{"formula": "SrAt2", "sg": "P-3m1", "xc": "r²SCAN+rVV10", "Sr RMS displacement per axis at 298 K [angstrom]": 0.176, "At RMS displacement per axis at 298 K [angstrom]": 0.178}
{"formula": "Y5N", "sg": "R-3m", "xc": "r2SCAN", "Y RMS displacement per axis at 298 K [angstrom]": 0.094, "N RMS displacement per axis at 298 K [angstrom]": 0.091}
{"formula": "MgO₁₀P₂V₂", "sg": "P2₁/c", "xc": "r²SCAN+U", "Mg RMS displacement per axis at 298 K [angstrom]": 0.079, "V RMS displacement per axis at 298 K [angstrom]": 0.064, "P RMS displacement per axis at 298 K [angstrom]": 0.061, "O RMS displacement per axis at 298 K [angstrom]": 0.086}
{"formula": "monoclinic Gd₂O₃", "sg": "C2/m", "xc": "r2SCAN", "Gd RMS displacement per axis at 298 K [angstrom]": 0.071, "O RMS displacement per axis at 298 K [angstrom]": 0.089}